DFT results

* Be1 S2 Zn1 (Pna2₁, orthorhombic), at 300 K: DFT (r2SCAN) lattice thermal conductivity 19 W/(m·K), lattice thermal conductivity κ_pure of isotopically pure material 19 W/(m·K), lattice thermal conductivity at a grain size of 100 nm 5.7 W/(m·K), lattice thermal diffusivity (D_lat) 9.3 mm²/s, ρc_v 2.02 MJ/(m³ K), heat-capacity-weighted anharmonic phonon linewidth as a percentage of frequency 0.69